{"formula": "Fe_2 cluster on monolayer WSe2", "case": "unreacted with the surface", "xc": "rev-vdW-DF2", "remark": "the same calculation in r2SCAN+rVV10 missed its lab check; rests on an intact structure that is metastable against reacting with the surface; the flat form isn't level", "energy of the heaped or upright form less the flat-lying form [eV]": -0.04}
{"formula": "CHC* dissociation into CH* and C* on the Ru/Si-terminated (110) surface of CsCl-type RuSi", "xc": "RPBE//rev-vdW-DF2", "remark": "not checked against measurements", "reaction energy at infinite separation of the adsorbed species [eV]": 0.80}
{"formula": "amorphous InGaZnO4", "case": "O atom (bonded to 1 In, 1 Ga and 1 Zn at 1.84 to 2.10 Å), defect-free, quenched sample 6", "xc": "DFT (r2SCAN)", "remark": "such values missed their lab check; a learned potential made the glass; the sign means little, as η is near 1", "C_Q(¹⁷O) [MHz]": -5.41, "electric-field-gradient (EFG) asymmetry η": 0.95}
{"formula": "Ru(0001) with one hcp-bound O atom per four top-layer Ru atoms (2×2 periodicity)", "case": "N atom (bonded to 3 Ru of the surface) of adsorbed atomic N, coverage 0.99 per nm²", "xc": "r2SCAN on r2SCAN+rVV10 geometries", "Bader atomic charge q(N) in the electronic ground state [e]": -0.76, "final-state Bader charge of N, including the core-hole charge [e]": -0.84, "ΔN_Bader of the adsorbate (core-hole state minus ground state, overestimates charge transfer)": 1.08}
{"formula": "cubic ReO3", "case": "r2SCAN structure", "xc": "r2SCAN+SOC", "areal ballistic conductance for transport normal to the (001) plane [×10¹⁵ S/m²]": 0.491, "areal ballistic conductance for transport normal to the (110) plane [×10¹⁵ S/m²]": 0.565, "areal ballistic conductance for transport normal to the (111) plane [×10¹⁵ S/m²]": 0.597}
{"formula": "Si(100)-(2×1), with one F on each dimer atom", "case": "etch step (*Si)CF3 + HF(g) → *SiF + CHF3(g) (HF breaking the last C-Si back bond; once the site has reacted with 2 F2; C in place of the reacting Si atom), 1.18 nm² cell", "xc": "RPBE//r2SCAN+rVV10", "remark": "r2SCAN+rVV10 missed its lab check on barriers", "activation energy from the adsorbed state [eV]": 1.83, "transition-state energy relative to the separated reactants [eV]": 1.96, "overall reaction barrier, taken as the greatest climb from any state to a later one on the energy profile including desorption [eV]": 1.96}
{"formula": "reaction H2O* → OH* + H* on Si-terminated CoSi2(111) precovered with 5.4 SiCl per nm²", "case": "1.12 nm² cell", "xc": "harmonic transition-state theory on rev-vdW-DF2", "remark": "this method missed its lab check on clean surfaces' barriers", "log10 of the rate constant of the forward reaction in s⁻¹ at 200 °C": 10.3, "log10 of the rate constant of the forward reaction in s⁻¹ at 300 °C": 10.7, "log10 of the rate constant of the forward reaction in s⁻¹ at 400 °C": 11.1, "log10 of the site-normalized backward rate constant in s⁻¹ at unit coverages, 300 °C": 5.5}
{"formula": "Ta-site vacancy in a-Ta36Si14N50", "case": "mean over sites", "xc": "RPBE on r2SCAN geometries", "remark": "not checked against measurements; a learned potential made the glass; only 1 site gave a value; sites were chosen for an easy hop of the host's atom", "vacancy formation energy with μ_Ta = E_bulk(Ta) [eV]": 1.80}
{"formula": "hydroxylated β-Ga2O3(010), with 5.8 terminal OH and 5.8 bridging OH per nm²", "case": "band of the bend of OH bonded to Ga (mixed with the bend of OH bonded to two Ga; the 4th highest in wavenumber of 4 such; 2 modes per cell), 1.4 nm² cell", "xc": "r2SCAN+rVV10", "remark": "not checked against measurements; noisy force constants", "IR intensity per cell with the field normal to the surface [km/mol]": 9.0}
{"formula": "Q³ α-cristobalite SiO2(101) surface (4.9 SiOH nm⁻²)", "case": "band of the Si-O stretch of OH bonded to Si (mixed with the bend of OH bonded to Si; motion of the slab's own bonds; the lower in wavenumber of 2 such; 2 modes per cell) at the reacting site before the step O-MoCl4* + H2O → O-MoCl3(OH)* + HCl (earlier: MoCl5 binds at O-H and loses Cl as HCl), 1.6 nm² cell", "xc": "rev-vdW-DF2", "remark": "not checked against measurements", "IR intensity per cell with the field normal to the surface [km/mol]": 17}
{"formula": "cubic SiC", "sg": "F-43m", "case": "in tension along [110], other stresses relaxed", "xc": "DFT (r2SCAN)", "lateral strain in the [001] direction at 30% elongation [%]": -12.1, "lateral strain in the [001] direction at 32.5% elongation [%]": -13.4, "lateral strain in the [001] direction at 35% elongation [%]": -14.4, "lateral strain in the [001] direction at 37.5% elongation [%]": -15.3}
{"formula": "amorphous Al2O3 surface bearing 7.2 OH groups per nm²", "case": "Mo(CO)6 adsorbed on a full inhibitor layer of benzotriazole (bound by benzotriazole + OH* → C6H4N3* + H2O; 3.6 per nm²), less one molecule per cell,, 1.11 nm² cell, gas at 10 Pa", "xc": "transition-state theory on r2SCAN+rVV10", "remark": "not checked against measurements; one patch of a glass that a learned potential made; the slab has a lower form; with estimated vibrations", "base-10 logarithm of the equilibrium fractional coverage of the intact adsorbate at 250 °C, without reactions": -6.4}